Simulation summary

RPBE//rev-vdW-DF2 predicts that *C₂H₆ → *C₂H₅ + *H on t-MoSi₂(112) (tetragonal phase, Si-terminated) (remark: the reactant is unbound in this method, so this means little) has an activation barrier relative to the adsorbed reactant of 1.54 eV.
RPBE//rev-vdW-DF2 gives *SiHBr₂ → *SiBr₂ + *H on C54-TiSi₂(111) (Si-terminated) an activation barrier relative to the adsorbed reactant of 0.16 eV.
rev-vdW-DF2 predicts that the reaction Al(MeCp)(CH3)* → Al(CH3)* + (MeCp)* on Al/Sc-terminated Al3Sc(111) (remark: this method missed its lab check; the saddle has no imaginary mode on a rigid slab) has an activation barrier relative to the adsorbed reactant of 0.12 eV.
optB88-vdW//rev-vdW-DF2 predicts that the reaction CH2CH* → CH2C* + H* on Ir(111) (remark: the same calculation in rev-vdW-DF2 missed its lab check) has an activation barrier relative to the adsorbed reactant of 0.26 eV.
rev-vdW-DF2 gives *AlH₃ → *AlH₂ + *H over Cu(111) (remark: this method missed its lab check) an activation barrier relative to the adsorbed reactant of 0.05 eV and an ETS relative to the gas-phase reactant of -1.74 eV.
rev-vdW-DF2 predicts that *MoF₄ → *MoF₃ + *F over Mo(321) (remark: this method missed its lab check) has an activation barrier relative to the adsorbed reactant of 0.13 eV.
rev-vdW-DF2 predicts that CH₂C* ⟶ CHC* + H* at the Ni-terminated (100) facet of δ-phase Ni₂Si (lattice constants b < a < c) (remark: this method missed its lab check) has an activation barrier relative to the adsorbed reactant of 1.16 eV.
optB88-vdW//rev-vdW-DF2 gives the reaction Ni(cyclo[C(CHCH3)CHCHCHCH])* → Ni* + cyclo[C(CHCH3)CHCHCHCH]* on Si-terminated NiSi2(111) (remark: the same calculation in rev-vdW-DF2 missed its lab check; a bond is so stretched that an adsorbate may be little more than its pieces) an activation barrier relative to the adsorbed reactant of 0.07 eV.